First-principles data

- trigonal VCrSe2 [P-3m1]: PBEsol (remark: not the ground state) density of states within about 0.2 eV of the Fermi level 0.994 states/eV per atom, mean Fermi velocity 2.319 10⁵ m/s, spin polarisation near the Fermi level 39.93 %, largest spin moment on one atom 2.984 μB
- tetragonal ordered Hf0.5Ti0.5N [P4/mmm]: PBEsol density of states within about 0.2 eV of the Fermi level 0.401 states/eV per atom, mean Fermi velocity 7.480 10⁵ m/s
- orthorhombic CdSn3O4 [Amm2]: PBE+D3(BJ) density of states within about 0.2 eV of the Fermi level 0.057 states/eV per atom
- tetragonal WTiO4 [I-4m2], (100) slab, 7.8 Å film: PBEsol (remark: doubtful) density of states within about 0.2 eV of the Fermi level 0.131 states/eV per atom
- tetragonal TiAl2 [I41/amd], (001) slab, 17.9 Å film: LDA density of states within about 0.2 eV of the Fermi level 0.426 states/eV per atom
- Li2AgSn2, (001) film, about 10 Å thick (on the ordered crystal's own axes), with Na for the outermost Li: PBE (remark: doubtful) density of states within about 0.2 eV of the Fermi level 0.508 states/eV per atom
- orthorhombic Hf2TiC3 [Cmmm], (010) slab, 20.3 Å film: PBEsol density of states within about 0.2 eV of the Fermi level 0.135 states/eV per atom
- orthorhombic ordered Zr0.5Ti0.5Si [Pmn21], (100) slab, 5.6 Å film: PBEsol density of states within about 0.2 eV of the Fermi level 0.543 states/eV per atom